Simulation summary

1. double perovskite Ba2UZnO6, +1.5% equibiaxial strain in (001): PBEsol lowest zone-center optical phonon frequency (negative if imaginary) -77.00 1/cm, mean clamped-ion dielectric constant 4.922, static refractive index n(0) averaged over directions 2.219
2. Ge7Si [P-4m2, No. 115], +1% uniaxial deformation along [100]: Tersoff (force field) lowest zone-center optical phonon frequency (negative if imaginary) 99.57 1/cm
3. Zr4MoGa [P4/mcc, No. 124]: HSE06 lowest zone-center optical phonon frequency (negative if imaginary) -74.98 1/cm
4. In2Ga2PSb3 [R3m]: PET-OMAD-S (machine-learned potential) lowest zone-center optical phonon frequency (negative if imaginary) 19.21 1/cm
5. RuNiSi [P4/nmm]: PET-OMat-S (machine-learned potential) lowest zone-center optical phonon frequency (negative if imaginary) 135.6 1/cm
6. Ta4VTi5 [P4/mmm]: PBEsol lowest zone-center optical phonon frequency (negative if imaginary) 37.17 1/cm
7. Ca2AlO4 [I4/mmm, No. 139]: SevenNet-l3i5 (machine-learned potential) lowest zone-center optical phonon frequency (negative if imaginary) 140.6 1/cm
8. Mg2TiO4 [I-42d, No. 122]: PBEsol lowest zone-center optical phonon frequency (negative if imaginary) 121.3 1/cm, mean clamped-ion dielectric constant 3.291, static refractive index n(0) averaged over directions 1.814, signed birefringence (n_ε − n_ω) -0.026; vs experimental value: Mg2TiO4 (cubic, Fd-3m): refractive index = 1.959 (at 589 nm)